{"compound": "Ti2V3Si4", "space_group": "P21/c", "system": "(010) surface, 9.6 Å film", "method": "DFT (PBEsol)", "surface energy σ [J/m2]": 2.8}